Calculated properties

r2SCAN meta-GGA run on NbMo2Ga2B4 (Immm), (010) surface finished: vacuum work function = 3.97 eV
r2SCAN meta-GGA run on Fe3Hg intermetallic (#132) finished: mass density = 10.68 g/cm^3, E_hull (compound itself excluded from the hull) = 233 meV atom⁻¹, cohesive energy (E_coh) = 3.38 eV per atom, DOS at E_F = 0.70 per eV per atom
r2SCAN meta-GGA run on Mn5Sc3Ti4O16 (manganese scandium titanium oxide) (#10), (001) surface finished: γ_surf = 1.21 J m-2
r2SCAN meta-GGA run on MgW6O12 (magnesium tungsten oxide) (#148) finished: mass density = 9.66 g/cm^3, E_hull (compound itself excluded from the hull) = 45 meV atom⁻¹, cohesive energy (E_coh) = 6.51 eV per atom
r2SCAN meta-GGA run on Tb3Pd3Ga8 intermetallic (#63) finished: bulk modulus K = 102 GPa
r2SCAN meta-GGA run on Sr2LaSc4Sb4S3 (#139) finished: net spin moment = 0.00 μB/atom
r²SCAN+U run on copper nitrate (#61) (remark: the magnetic order is undecided) finished: largest atomic magnetic moment = 0.71 μB, magnetisation μ_0M = 0.00 T, E(lowest non-FM order) − E(FM) = 0.0 meV per magnetic atom
r2SCAN meta-GGA run on MgSnP2 (magnesium tin phosphide) (#33) finished: G-modulus = 29 GPa, modulus of elasticity in tension = 75 GPa
r²SCAN+rVV10 run on Sn9O14 (P2/c) finished: atomic volume = 14.1 Å^3/atom
r2SCAN meta-GGA run on NiCu8Ge3 (nickel copper germanide) (#173), (11-20) surface, no spin finished: γ_surf = 1.22 J m-2
HSE06 hybrid DFT run on magnesium sulfate (#141) finished: computed E_g (direct) = 7.94 eV
r2SCAN meta-GGA run on W7Mo intermetallic (#166), (01-15) surface finished: vacuum work function = 4.27 eV